crystal	space group	case	functional	stiffness matrix element C44 [GPa]	Poisson's ratio from the Hill-averaged bulk and shear moduli	polycrystalline longitudinal elastic wave velocity v_l [km/s]	aggregate shear-wave velocity V_S [km/s]	Θ_D (elastic) [K]
Ga3P2Sb	P3m1	fixed Ga3As2Sb cell	SevenNet-0 (machine-learned potential)	21.14	0.187	3.623	2.249	250.2